Calculated properties

Crystal & Space group & Theory & Result \\
\hline
intermetallic Ni$_4$Rh$_3$Zn & I4/mmm & r²SCAN & interband contribution to ε$_2$ at 0.5 eV 135; interband contribution to ε$_2$ at 0.75 eV 96; interband contribution to ε$_2$ at 1 eV 76; interband contribution to ε$_2$ at 1.25 eV 57; interband contribution to ε$_2$ at 1.5 eV 44; interband contribution to ε$_2$ at 2 eV 25 \\
intermetallic La$_2$AgAl$_3$ & Fmmm & r²SCAN & average Bader volume per La atom 24.3 Å3; average Bader volume per Ag atom 28.6 Å3; average Bader volume per Al atom 24.5 Å3 \\
CuAu$_3$Te$_2$ (copper gold telluride) & R$\bar{3}$m & r2SCAN+rVV10 & effective mass of electrons in the (001) plane 0.31 mₑ; effective electron mass in the c direction 0.14 mₑ \\
RhPdAl4 & C2/m & r²SCAN & 4d-projected local density of states at the Fermi level per eV per rhodium atom 0.26; 4d-projected local density of states at the Fermi level per eV per palladium atom 0.089; 3p-projected local density of states at the Fermi level per eV per aluminum atom 0.12 \\
TbMn$_2$Si$_2$ (terbium manganese silicide) & I4/mmm & r²SCAN & largest sphere-integrated spin magnetic moment (4f moments omitted) 3.18 μB \\
Sr3Ga11 & Immm & r²SCAN & spectral width of the hyperbolic regime 0.00 eV; average imaginary part of the interband relative permittivity (800–2500 nm) 45 \\
VNi3Ga2 & P4/mmm & r²SCAN & DOS at E$_F$ 0.58 per eV per atom \\
SrIrPdGe2 & P4/nmm & r²SCAN & Drude plasma frequency 4.20 eV; RMS Fermi velocity 4.98 ×10⁵ m/s; resistivity–mean free path product (ρλ) 15.0 ×10⁻¹⁶ Ω m²; minimum plasma frequency 2.94 eV; highest plasma frequency ω$_p$ in any direction 4.71 eV; electrical resistivity times electron mean free path (ρ·λ) for transport along the best axis 12.0 ×10⁻¹⁶ Ω m² \\
BaAgAlF$_6$ (barium silver aluminum fluoride) & P312 & r²SCAN & minimum aluminum–fluorine bond distance d$_{min}$ 1.82 Å; minimum silver–fluorine bond distance d$_{min}$ 2.41 Å; minimum barium–fluorine bond distance d$_{min}$ 2.62 Å \\
intermetallic TaRh$_3$Zn$_2$ & P4/mmm & r²SCAN & Drude plasma frequency 2.82 eV; RMS Fermi velocity 3.93 ×10⁵ m/s; resistivity–mean free path product (ρλ) 27.8 ×10⁻¹⁶ Ω m²; minimum plasma frequency 2.66 eV; highest plasma frequency ω$_p$ in any direction 2.90 eV; electrical resistivity times electron mean free path (ρ·λ) for transport along the best axis 24.2 ×10⁻¹⁶ Ω m² \\
intermetallic Sr$_3$Pd$_7$Au$_2$ & R$\bar{3}$m & r²SCAN & cell volume per atom 19.9 Å³/atom \\
Y2RuIrGe2 & Pmc21 & r²SCAN & 4d-projected electron count per Y site in the occupied bands 2.1; band center ε_4d − E$_F$ of occupied Y states -2.46 eV; 4d-projected electron count per Ru site in the occupied bands 7.5; band center ε_4d − E$_F$ of occupied Ru states -2.08 eV; 5d-projected electron count per Ir site in the occupied bands 8.1; band center ε_5d − E$_F$ of occupied Ir states -2.82 eV \\
K3Tl3PbBr8 & R-3m & r2SCAN+rVV10 & electric field gradient V$_{zz}$ at Pb 0.69 ×10²¹ V/m²; asymmetry parameter η of the Pb EFG tensor 0.00 \\
Na$_2$PaU$_2$Se$_6$ (sodium protactinium uranium selenide) & C2/m & r2SCAN+rVV10 & local magnetic moment on Pa 1.09 μB; local magnetic moment on U 2.58 μB \\
Rb$_3$Na$_2$GaF$_9$ (rubidium sodium gallium fluoride) & P$\bar{3}$m1 & r²SCAN & 4s-projected local density of states at the Fermi level per eV per gallium atom 0.00; 4p-projected local density of states at the Fermi level per eV per gallium atom 0.00; 2p-projected local density of states at the Fermi level per eV per fluorine atom 0.43 \\
intermetallic Ti$_2$Co$_2$Pd & P4/mbm & r²SCAN & absolute value of eQV_zz/h at the cobalt nucleus 18.5 MHz; maximum cobalt nuclear quadrupole resonance (NQR) frequency 3.93 MHz; electric field gradient V$_{zz}$ at Pd 5.88 ×10²¹ V/m²; asymmetry parameter η of the Pd EFG tensor 0.00; absolute value of eQV_zz/h at the palladium nucleus 93.8 MHz; maximum palladium nuclear quadrupole resonance (NQR) frequency 28.1 MHz \\
Sr$_2$NiGa$_3$Ge$_4$ (strontium nickel gallium germanide) & P$\bar{4}$m2 & r²SCAN & bare Drude plasma energy 4.48 eV; smallest principal Drude plasma energy ħω_p 1.25 eV; energy of the lowest plasmon mode 13.82 eV; localized surface plasmon resonance quality factor −ε$_1$/ε$_2$ at 633 nm 0.19; total solar absorptance of an opaque surface 39 %; visible light transmission (VLT) through a 10 nm film 28 % \\
HfMn$_2$Si$_2$ (hafnium manganese silicide) & I4/mmm & r²SCAN & d(log moment)/d(log volume) 1.39; bulk modulus under hydrostatic loading 163 GPa \\
Y3Mg2Zn2 & C2/m & r²SCAN & CIELAB lightness L* 76; CIE a* 1; yellowness (b*) -1; C* value in CIELAB color space 1 \\
HfNb2Mo2 & Cmcm & r²SCAN & interband contribution to ε$_2$ at 3 eV 19; interband contribution to ε$_2$ at 5 eV 16 \\
BaSbO$_2$Cl & Cmcm & r²SCAN & G 23.3 GPa; elastic modulus 60.2 GPa; Poisson ratio (ν) 0.29; ρ$_{calc}$ 5.15 g cm⁻³; bulk modulus under hydrostatic loading 42.7 GPa; universal anisotropy index (5G_V/G$_R$ + K$_V$/K$_R$ − 6) 2.3 \\
Sr$_2$IrPt$_3$Ge$_4$ (strontium iridium platinum germanide) & P$\bar{4}$m2 & r²SCAN & second-order elastic constant C$_{11}$ 171 GPa; second-order elastic constant C$_{12}$ 72.6 GPa; second-order elastic constant C$_{13}$ 99.5 GPa; second-order elastic constant C$_{33}$ 171 GPa; second-order elastic constant C$_{44}$ 62.3 GPa; second-order elastic constant C$_{66}$ 31.7 GPa \\
ErIBr$_2$ & C2/m & r2SCAN+rVV10 & average electron effective mass 0.82 mₑ \\
Li$_4$BiScO$_6$ (lithium bismuth scandium oxide) & C2 & r²SCAN & ΔH$_f$ -2.18 eV atom⁻¹ \\